anatase-type TiO$_2$ doped with 1 Ti-site La and 1 O-site Cl per 16 formula units, lowest arrangement found, stress-free, space group P1 by r2SCAN+rVV10 (remark: not checked against measurements) → effective coordination number (ECoN) of Ti 5.3, greatest distance of any Ti atom from its ideal site 0.83 Å, greatest distance of any O atom from its ideal site 0.82 Å, greatest distance of any Cl atom from its ideal site 0.52 Å